Computed values

Task: estimate the r2SCAN+rVV10 result for the reaction GeH3SiH3(g) → GeH2SiH3* + H* (dissociative adsorption) at the two atoms of one dimer (bare Ge and bare Ge) on otherwise H-covered Ge(001)-2×1 (2.56 nm² cell).
Answer: R(Ge-Ge) in the transition-state geometry, new bond 3.01 angstrom, R(H-Ge) in the transition-state geometry, new bond 1.66 angstrom, TS bond length of the Ge–H bond that is cleaved 1.85 angstrom and lower bound on the imaginary frequency of the transition state 202 cm^-1